DFT results

alpha-quartz germania (P3_121, trigonal), oxygen-vacancy-assisted migration of oxygen-site nitrogen, path: the lowest for long-range travel, charge -1 by r2SCAN meta-GGA (remark: a rival form or path lies close; depends on the cell's size; not checked against measurements) => energy barrier to migration with the cell volume changed hydrostatically by -1.5% 3.387 eV, energy barrier to migration with the cell volume changed hydrostatically by +1.5% 3.285 eV, diffusion barrier at +2% equibiaxial strain in the (001) plane 3.209 eV, migration energy at -1% strain under uniaxial stress along [100], most favorable orientation 3.361 eV, migration energy at +1% strain under uniaxial stress along [100], most favorable orientation 3.304 eV
fcc copper, copper-vacancy-assisted migration of copper-site ruthenium, path: the lowest for long-range travel by GGA-PBEsol (remark: a rival form or path lies close; this method missed its lab check) => energy barrier to migration with the cell volume changed hydrostatically by -1.5% 1.313 eV, energy barrier to migration with the cell volume changed hydrostatically by +1.5% 1.310 eV, activation energy for migration in the most favorable orientation, (111) biaxial strain of -2% 1.242 eV, activation energy for migration in the most favorable orientation, (111) biaxial strain of +2% 1.227 eV, migration energy at -1% strain under uniaxial stress along [100], most favorable orientation 1.272 eV, migration energy at +1% strain under uniaxial stress along [100], most favorable orientation 1.237 eV